crystal & symmetry & case & functional & result \\
\hline
tetragonal Sn2HgLu & P4/nmm, tetragonal & - & PET-OMAD-S (machine-learned potential) & formation energy -0.45 eV/atom \\
trigonal Al4Cu2AgIr & P3m1, trigonal & ε = +1.6% along [0001], all other strain components zero & MN12-L & density of states within about 0.2 eV of the Fermi level 0.223 states/eV per atom \\
SrO6Br2 & C2/c & - & AM05 & volume 15.8 Å³/atom \\
rhombohedral ZrTi5MoN7 & R3m, rhombohedral & - & LDA & density of states within about 0.4 eV of the Fermi level 0.429 states/eV per atom \\